Calculations on the dissociation of adsorbed H₂O into adsorbed OH and H on the Al/Sc-terminated Al₃Sc(111) surface with rev-vdW-DF2 (remark: this method missed its lab check) yield an activation energy from the adsorbed reactant of 0.69 eV and an apparent activation energy relative to the gas-phase reactant of -0.07 eV.

With LAK with a full core hole on r2SCAN geometries, we obtain for an O atom (neighbours Ga at 1.87 Å (which has 5 O), Ga at 1.89 Å (5 O), Ga at 1.89 Å (4 O); 2.71 Å from the defect) at an O vacancy (charge +2; the missing O was bonded to 3 Ga; nearest metals Ga at 1.9 Å, Ga at 2.1 Å, Ga at 2.3 Å, Ga at 3.0 Å and Ga at 3.1 Å) in glassy Ga₂O₃ (spectrum broadened by 1 eV, photon energies calibrated using the experimental ZnO peak) (remark: not checked against measurements; a learned potential made the glass; includes a lasting rearrangement of the glass) an O K-edge XAS peak cross-section (1st of 3 peaks) of 1.04 Mb, a σ_abs at O K-edge peak 2 of 3 of 0.66 Mb and an O K-edge NEXAFS cross section at the 3rd of 3 maxima of 0.36 Mb.

With PBEsol ΔSCF on r2SCAN+rVV10 geometries, we obtain for a Si atom (bonded to O and 3 C) of intact adsorbed SiMe3(OEt) on bare Ru(0001) slab (surface concentration Γ = 0.99 nm⁻²) (remark: not checked against measurements; at best metastable, as a reacted form is lower; the hole is probably overscreened in this small cell) a core-level Si 2p3/2 binding-energy shift (relative to Si bonded to O and 3 C in gaseous SiMe3(OEt), after adding the adsorbate-free surface's work function) of 0.11 eV.

With ωB97M-V//ωB97X-D3(BJ), we obtain for the gas-phase dissociation Mo(NtBu)Me2 → MoMe2 + NtBu (remark: not checked against measurements) a ΔE_diss(0 K) of 4.42 eV.

Calculations on the vacancy-F pair (V_In–F_O) in cubic In₂O₃ (charge -1, spin 1/2, on the In site with 6 O at a mean 2.19 Å, about C1 symmetry, nucleus: In with 6 O at 2.13 to 2.26 Å, 4.76 Å from the atom with the most spin) with HSE06 (remark: this charge is never the stable one) yield a quadrupolar coupling constant CQ of ¹¹⁵In of -90.1 MHz, a quadrupole asymmetry parameter of 0.71, a ∫(ρ↑ − ρ↓) dV over the atom's Voronoi cell of 0.001 electrons, a net s-electron spin within the atom's projector augmented-wave sphere of -0.001 electrons and a d-orbital spin population in the atom's PAW sphere of 0.001 electrons.

Calculations on an isolated pair of neutral Cu and Xe atoms (lowest electronic state found, relative to the separate atoms) with scalar-relativistic Hartree-Fock (remark: not checked against measurements) yield a pair potential V(r) at r = 0.3 Å of 9476.0 eV, a pair potential V(r) at r = 0.35 Å of 6375.4 eV, a pair potential V(r) at r = 0.4 Å of 4489.5 eV, a pair potential V(r) at r = 0.45 Å of 3175.3 eV, a pair potential V(r) at r = 0.5 Å of 2267.0 eV and a pair potential V(r) at r = 0.6 Å of 1246.5 eV.

With ωB97M-V//ωB97X-D3(BJ), we obtain for bond scission in a free C₂H₅Br molecule to form CH₂Br and CH₃ (parent molecule: bromoethane) (remark: not checked against measurements) a ΔE_diss(0 K) of 3.83 eV.

Calculations on the gas-phase ligand exchange Co(acac)2 + BH3 → CoH(acac) + BH2OC(CH3)(CHC(CH3)(O)) (acac: acetylacetonate) with ωB97X-D3(BJ) yield a reacting Co-O bond length in reactant 1 of 1.95 angstrom, a Co–O Mayer bond order in the first reactant (reacting bond) of 0.97, a Co partial charge in the first reactant (Hirshfeld scheme) of 0.43 e, a r(B-H) for the reacting bond of reactant 2 of 1.20 angstrom, a Mayer bond order of the reacting B-H bond in the second reactant of 0.98 and a charge on the boron centre in the second reactant by Hirshfeld partitioning of 0.18 e.

With r²SCAN, we obtain for an extra Ga atom in amorphous Si4O5N2 (charge +2, Fermi level at mid-gap, mean over cells' lowest sites) (remark: not checked against measurements; a learned potential made the glass; charge or spin leaves the guest in some cells) an incorporation energy with respect to bulk Ga of 2.99 eV and a solution energy (atomic Ga reference) of 0.16 eV.

With rev-vdW-DF2, we obtain for the band of the rock of CH3 bonded to C (mixed with the C-C stretch of CH2 bonded to C and Si; wag of CH2 bonded to C and Si; the higher in wavenumber of 2 such; one mode per cell) at the reacting site after the step O-H* + Si(nPr)Cl3 → O-Si(nPr)Cl2* + HCl on amorphous SiO₂ with a surface OH density of 4.1 nm⁻² (supercell cross-section 1.5 nm²) (remark: such values missed their lab check in r2SCAN+rVV10; one small patch, and a learned potential made the glass; the product may have lower forms) a vibrational frequency in the harmonic approximation of 1051 cm-1.

Calculations on wurtzite Ga0.75Sc0.25N with La on 2.08% of the cation sites (stress-free, one quasi-random Ga35Sc12LaN48 cell, single domain) with HSE06 (remark: the same calculation in r2SCAN+rVV10 missed its lab check) yield a d33 of 8.9 pm/V, a d31 of -3.5 pm/V, a d15 of -3.7 pm/V and a d33,f (clamped film, along c) of 5.74 pm/V.

With r2SCAN with HSE06 band edges + a polaron self-interaction correction, we obtain for Sc-site Be in monoclinic ScAl₇N₈ in Cm (ordered alloy) (remark: such peaks were too low in GaN; this method missed its lab check on levels) a photoluminescence peak energy for radiative recombination of a conduction-band electron with the defect in charge state 0 of 2.77 eV.

With r2SCAN+rVV10, we obtain for the etch step (*Si)2SiF2 + H2O(g) → (*Si)SiF2(OH) + *SiH (H2O breaking the Si-Si back bond; once the site has reacted with 1 HF) on Si(100)-(2×1) surface with every surface dimer terminated by one H per atom (1.18 nm^2 surface supercell) a product-state length of the new Si-O bond of 1.63 angstrom and a product-state length of the new Si-H bond of 1.49 angstrom.

With r2SCAN+rVV10, we obtain for one Ne atom on free-standing pristine monolayer 1T-PtSe2 (remark: bonds of the sheet break open; may not be converged) a zero-point contribution to the permeation TS energy with respect to the isolated gas-phase species of 0.037 eV.

With PBEsol, we obtain for wurtzite-structure Al₀.₆₇Sc₀.₃₃N with 8.33% of its cation sites occupied by La ((0001) film, biaxial strain ε = -2%, one Al₂₈Sc₁₆La₄N₄₈ quasirandom cell, no domain walls) (remark: not checked against measurements) an e33 of 2.07 C/m², an e31 of -0.67 C/m², an e15 of -0.61 C/m² and an e31,eff of a substrate-clamped thin film of -1.77 C/m².

With RPBE on r2SCAN geometries, we obtain for an extra Ir atom in amorphous WN (relaxed from the largest voids, mean over sites) (remark: not checked against measurements; a learned potential made the glass; the glass settled further at some sites) an incorporation energy with respect to bulk Ir of 1.06 eV.

Calculations on a 3-atom gold nucleus on the clean TiN(100) surface (lowest-energy structure found, unreacted with the surface) with r2SCAN+rVV10 (remark: this method missed its lab check; the program warned about an electronic state) yield an Eb/n relative to isolated adatoms (positive = attractive) of 0.12 eV and an energy to remove one atom from the cluster as an isolated adatom of 0.29 eV.

With B2GP-PLYP-D3(BJ)//ωB97X-D3(BJ), we obtain for the gas-phase dissociation CuCp(NMe3) → CuCp + NMe3 (remark: not checked against measurements) a ΔE_diss(0 K) of 1.67 eV.

Calculations on the gas-phase dissociation IrF(CO)3 → Ir(CO)3 + F with ωB97M-V//ωB97X-D3(BJ) (remark: not checked against measurements) yield a ΔE_diss(0 K) of 4.73 eV.

Calculations on an Os-on-Al antisite in cubic OsAl in Pm3̄m with r²SCAN (remark: it's magnetic in only some functionals) yield a point-defect relaxation volume from a 216-site supercell calculation of 3.2 Å³, a shortest defect–Os distance of 2.61 angstrom, a Bader charge of the Os defect atom of 0.02 e and a local magnetic moment of the Os defect atom, positive when parallel to the cell's total moment of 1.17 μB.

With transition-state theory on HSE06-D3(BJ)//r2SCAN+rVV10, we obtain for the reaction Si2H6 → SiH2(SiH3)* + H* (opening one of the surface's Si-Ge bonds) on Si0.5Ge0.5(100)-(2×1), with one Cl on each dimer atom (1.22 nm² cell, gas at 10 Pa) (remark: r2SCAN+rVV10 missed its lab check on sticking probabilities; a lower path may exist; a lower, reacted state exists; one random arrangement of the alloy; with estimated vibrations) a log10[k(250 °C)/s⁻¹] for the adsorbed precursor state reacting of -6.8.

With r2SCAN+rVV10//rev-vdW-DF2, we obtain for AlI₃* dissociation to AlI₂* + I* on the (110) face of the γ phase of TiAl, Al-terminated (remark: the same calculation in rev-vdW-DF2 missed its lab check; it probably has a faster way to split; no saddle was found on the path; the slab's lower magnetic state isn't used; a reactant or product has no intact minimum) a barrier along the proposed path, relative to the gas-phase reactant of -2.41 eV.

Calculations on the Σ35 (513)[11-2] symmetric tilt grain boundary in fluorite NiSi2 with PBEsol (remark: not checked against measurements; a lower structure may exist) yield an excess energy of the grain boundary per unit area of 0.906 J m⁻².

Calculations on gaseous Nb(O)H (name: hydridooxoniobium) with ωB97M-V//ωB97X-D3(BJ) (remark: not checked against measurements; a ground state's spin is unsure) yield an adiabatic electron affinity (AEA) of 1.08 eV and an anion vertical detachment energy of 1.20 eV.

With LAK + Boltzmann transport, we obtain for P21/m AuAl(010) with one adsorbed N atom per cell (160 Å² surface cell, cell with β = 92°) (remark: the same calculation in r2SCAN missed its lab check on pure metals; includes a change of the whole surface's reconstruction; a wider cell would probably scatter more) a diffuse scattering fraction 1 - p (0 for specular scattering) of 0.503, a resistivity size-effect coefficient per surface, Δρ × t, thick-film limit, average over current directions of 10.25 μΩ cm nm, a surface-scattering contribution to the resistivity–thickness product per surface, thick-film limit, current along [100] of 11.77 μΩ cm nm, an added resistivity times thickness per surface of a thick film (current perpendicular to [100]) of 8.63 μΩ cm nm, a non-specular (diffuse) scattering cross section per defect of 43.0 Å² and a Δ(ρt) relative to the clean surface, per defect per nm² of 8.78 μΩ cm nm.

With HSE06, we obtain for the vacancy-Ga pair (V_In–Ga_Zn) in monoclinic InGaZnO₄ in P2/m (Ga and Zn ordered in rows, charge -1, spin 1/2, on the In site with 6 O at a mean 2.19 Å, about Cs symmetry, nucleus: O with 1 Zn at 2.02 Å and 2 In at 2.22 to 2.23 Å, with the most spin) a smallest-magnitude principal value of the ¹⁷O hyperfine tensor of 81.9 MHz, a ¹⁷O A-tensor eigenvalue of intermediate magnitude of 82.9 MHz, a ¹⁷O HFC principal value Aii (greatest in magnitude) of -317 MHz and a core-polarisation term of the isotropic ¹⁷O HFCC of 115 MHz.

With PBE0-D3(BJ), we obtain for the gas-phase reaction Si(NEtMe)(OMe)3 → SiH(OMe)3 + MeN=CHMe (remark: not checked against measurements) a ΔrH(298 K) of 154.0 kJ mol⁻¹ and a reaction entropy at a temperature of 298 K and a pressure of 1 bar of 187 J/(mol K).

Calculations on an F atom (bonded to C) of intact adsorbed CH2F2 on a-Al₂O₃ (7.2 OH/nm²) (surface concentration Γ = 0.90 nm⁻²) with r2SCAN+rVV10 (remark: one small patch, and a learned potential made the glass; the surface is metastable, as it has a lower form) yield an interatomic distance between bonded F and C atoms of 1.35 angstrom and a vertical distance above the highest heavy atom of the adsorbate-free surface of 1.2 angstrom.

With r2SCAN-D4//ωB97X-D3(BJ), we obtain for the gas-phase dissociative electron attachment e⁻ + CHF2CH2 → CH2=CF2 + H⁻ (parent molecule: 2,2-difluoroethyl radical) (remark: not checked against measurements) a thermodynamic threshold (T = 0 K) of 0.96 eV.

Calculations on the B-B pair (B_Al–B_Al) in 2H-AlN (energetically preferred configuration in each charge state) with HSE06 (remark: the pair may not be bound; not checked against measurements) yield an algebraically smallest eigenvalue of Pij, the elastic dipole tensor, in the 0 charge state (positive if the crystal expands) of -28.3 eV, an intermediate eigenvalue of the elastic dipole tensor in charge state 0 (positive for lattice expansion) of -27.7 eV and a highest principal component of the elastic dipole tensor, P_max (charge state 0, positive for expansion of the host) of -25.5 eV.

With scalar-relativistic r2SCAN, we obtain for a free pair of neutral strontium and tellurium atoms (lowest-energy electronic state found) an energy difference ΔE between the second-lowest and lowest electronic configurations found at a separation of 1.4 Å of 0.52 eV, an energy difference ΔE between the second-lowest and lowest electronic configurations found at a separation of 1.5 Å of 0.04 eV, an energy difference ΔE between the second-lowest and lowest electronic configurations found at a separation of 1.6 Å of 0.51 eV, an energy difference ΔE between the second-lowest and lowest electronic configurations found at a separation of 1.8 Å of 0.37 eV and an energy difference ΔE between the second-lowest and lowest electronic configurations found at a separation of 2 Å of 0.96 eV.

Calculations on wurtzite-type Al₀.₆₇Sc₀.₃₃N containing Hf at 12.5% of cation sites and charge-balancing cation vacancies at 4.17% of cation sites (σ = 0, monodomain, single SQS configuration, Al₂₄Sc₁₆Hf₆N₄₈) with r2SCAN+rVV10 (remark: not checked against measurements) yield an elastic tensor component C11 of 273 GPa, an elastic tensor component C12 of 161 GPa, an elastic tensor component C13 of 133 GPa, an elastic tensor component C33 of 169 GPa and an elastic tensor component C44 of 112 GPa.